{"formula": "half-Heusler LiCdAs", "sg": "F-43m", "case": "(110) surface, 8.9 Å film", "xc": "PBEsol", "electron affinity [eV]": 3.7}
{"formula": "orthorhombic BiSbSe₃ (100)", "sg": "Pnma, No. 62", "case": "5.8 Å slab", "xc": "PBEsol+D3(BJ)", "electron affinity [eV]": 4.4}